{"compound": "monoclinic MgFeGe2O6", "space_group": "C2/c", "method": "r2SCAN, calibrated", "Fe-57 chemical isomer shift [mm/s]": 1.09}